r²SCAN gives lanthanum magnesium titanate (C2/m, No. 12) a mean Bader basin volume (La) of 17.6 Å³, a mean Bader basin volume (Mg) of 4.4 Å³, a mean Bader basin volume (Ti) of 6.6 Å³ and a mean Bader basin volume (O) of 12.6 Å³.
r²SCAN gives Y3Au7Si4 (C2/m, No. 12) a mean Bader basin volume (Y) of 15.0 Å³, a mean Bader basin volume (Au) of 22.0 Å³ and a mean Bader basin volume (Si) of 15.6 Å³.
r²SCAN predicts that SrRh6Sb3As (P-6m2) has a mean Bader basin volume (Sr) of 16.9 Å³, a mean Bader basin volume (Rh) of 17.5 Å³, a mean Bader basin volume (Sb) of 19.7 Å³ and a mean Bader basin volume (As) of 13.9 Å³.
r²SCAN gives LuCo3 (R-3m, No. 166) a mean Bader basin volume (Lu) of 13.9 Å³ and a mean Bader basin volume (Co) of 14.0 Å³.
r²SCAN gives LiTl3Mo2O8 (P63mc, No. 186) a mean Bader basin volume (Li) of 2.9 Å³, a mean Bader basin volume (Tl) of 28.6 Å³, a mean Bader basin volume (Mo) of 11.2 Å³ and a mean Bader basin volume (O) of 16.9 Å³.
r²SCAN gives ordered Ba0.5Sr0.5Pt (P-6m2, No. 187) a mean Bader basin volume (Ba) of 27.8 Å³, a mean Bader basin volume (Sr) of 20.9 Å³ and a mean Bader basin volume (Pt) of 33.8 Å³.
r²SCAN gives TiPd4Al3 (R-3m) a mean Bader basin volume (Ti) of 9.5 Å³, a mean Bader basin volume (Pd) of 21.4 Å³ and a mean Bader basin volume (Al) of 7.3 Å³.
r²SCAN gives MoCo3Ga2 (P4/mmm) a mean Bader basin volume (Mo) of 14.2 Å³, a mean Bader basin volume (Co) of 12.0 Å³ and a mean Bader basin volume (Ga) of 11.6 Å³.
r²SCAN predicts that Mg2Au6Al (P42/mnm, No. 136) has a mean Bader basin volume (Mg) of 5.4 Å³, a mean Bader basin volume (Au) of 22.6 Å³ and a mean Bader basin volume (Al) of 6.3 Å³.
r²SCAN predicts that Zr5Ag (P4/mmm, No. 123) has a mean Bader basin volume (Zr) of 21.9 Å³ and a mean Bader basin volume (Ag) of 24.0 Å³.
r²SCAN gives TiFeIrSn (F-43m, No. 216) a mean Bader basin volume (Ti) of 9.7 Å³, a mean Bader basin volume (Fe) of 13.2 Å³, a mean Bader basin volume (Ir) of 21.8 Å³ and a mean Bader basin volume (Sn) of 16.2 Å³.
r2SCAN+rVV10 gives NbHSeS (R3m, No. 160) a mean Bader basin volume (Nb) of 11.3 Å³, a mean Bader basin volume (H) of 4.2 Å³, a mean Bader basin volume (Se) of 25.2 Å³ and a mean Bader basin volume (S) of 23.5 Å³.
r²SCAN gives Ca4InO5 (I4/m, No. 87) a mean Bader basin volume (Ca) of 11.6 Å³, a mean Bader basin volume (In) of 17.5 Å³ and a mean Bader basin volume (O) of 15.3 Å³.
r²SCAN gives HfTa4Nb3 (P4/mmm, No. 123) a mean Bader basin volume (Hf) of 15.9 Å³, a mean Bader basin volume (Ta) of 19.9 Å³ and a mean Bader basin volume (Nb) of 17.6 Å³.
r2SCAN+rVV10 gives Rb3U3GeSe8 (R-3m, No. 166) a mean Bader basin volume (Rb) of 29.3 Å³, a mean Bader basin volume (U) of 21.6 Å³, a mean Bader basin volume (Ge) of 19.1 Å³ and a mean Bader basin volume (Se) of 37.5 Å³.
r²SCAN gives Nb4AlB (P4/mcc, No. 124) a mean Bader basin volume (Nb) of 16.6 Å³, a mean Bader basin volume (Al) of 15.4 Å³ and a mean Bader basin volume (B) of 11.5 Å³.